DFT results

| Compound | Space group | Functional | Result |
|---|---|---|---|
| monoclinic copper sulfide Cu3S2 | Cm, No. 8 | r2SCAN | interband ε2 (3 eV) 1.7; interband ε2 (5 eV) 8.0 |
| tetragonal Al2SbO6 | P4_2/mnm, No. 136 | r2SCAN | interband ε2 (3 eV) 0.53; interband ε2 (5 eV) 0.28 |
| MgSn4 | P21/c | r2SCAN | interband ε2 (3 eV) 14; interband ε2 (5 eV) 4.6 |
| orthorhombic Sr-Ag-Zn compound SrAg10Zn2 | Fmmm, No. 69 | r2SCAN | interband ε2 (0.5 eV) 113; interband ε2 (0.75 eV) 66; interband ε2 (1 eV) 43; interband ε2 (1.25 eV) 30; interband ε2 (1.5 eV) 17; interband ε2 (2 eV) 7.0 |
| MoNiAs2 | P63/mmc | r2SCAN | interband ε2 (3 eV) 15; interband ε2 (5 eV) 15 |
| trigonal bismuth telluride Bi2Te | P-3m1, No. 164 | r²SCAN+rVV10 | interband ε2 (0.5 eV) 43; interband ε2 (0.75 eV) 39; interband ε2 (1 eV) 38; interband ε2 (1.25 eV) 39; interband ε2 (1.5 eV) 41; interband ε2 (2 eV) 51 |
| orthorhombic calcium silver oxide CaAgO2 | Pmma, No. 51 | r2SCAN | interband ε2 (3 eV) 1.7; interband ε2 (5 eV) 2.0 |
| monoclinic yttrium magnesium germanide Y2Mg2Ge3 | C2/m, No. 12 | r2SCAN | interband ε2 (0.5 eV) 29; interband ε2 (0.75 eV) 18; interband ε2 (1 eV) 16; interband ε2 (1.25 eV) 17; interband ε2 (1.5 eV) 15; interband ε2 (2 eV) 17 |
| orthorhombic silver antimonide Ag5Sb | Amm2, No. 38 | r2SCAN | interband ε2 (0.5 eV) 80; interband ε2 (0.75 eV) 70; interband ε2 (1 eV) 40; interband ε2 (1.25 eV) 26; interband ε2 (1.5 eV) 22; interband ε2 (2 eV) 15 |
| Pd7Cu2Ag3 | Fmmm | r2SCAN | interband ε2 (3 eV) 9.6; interband ε2 (5 eV) 4.9 |
| CuAu6Zn | P4/mmm | r2SCAN | interband ε2 (0.5 eV) 125; interband ε2 (0.75 eV) 31; interband ε2 (1 eV) 13; interband ε2 (1.25 eV) 8.1; interband ε2 (1.5 eV) 5.8; interband ε2 (2 eV) 3.3 |
| orthorhombic Y-Ni-Sn compound Y12Ni5Sn | Immm, No. 71 | r2SCAN | interband ε2 (3 eV) 12; interband ε2 (5 eV) 5.5 |